NaU3O8 (P-62m) | r²SCAN+U | distance to the convex hull: 16 meV/atom | crystallographic density D$_{x}$: 8.26 g/cm^3
La$_{3}$AgSiSe$_{7}$ (P6$_{3}$) | r²SCAN shifted to the HSE06 gap | calculated optical absorption onset relative to E$_{g}$: 0.54 eV | direct-transition absorption onset at α = 10 × 10⁴ cm⁻¹: 3.22 eV | direct contribution to the absorption coefficient at 589 nm: 0.00 per μm | limiting efficiency of a 0.5-micrometre-thick solar cell based on the direct absorption spectrum: 6.8 %
V6O11 (P-1) | r²SCAN+U | μ_0M_s: 0.54 T
BaZnAs$_{2}$ (I4/mmm) | r²SCAN+rVV10 | Ba 5p electron count per atom (filled states): 6.0 | occupied Ba 5p band center relative to the Fermi level: -13.26 eV | Zn 3d electron count per atom (filled states): 10 | occupied Zn 3d band center relative to the Fermi level: -7.48 eV | As 4s electron count per atom (filled states): 1.8 | occupied As 4s band center relative to the Fermi level: -10.33 eV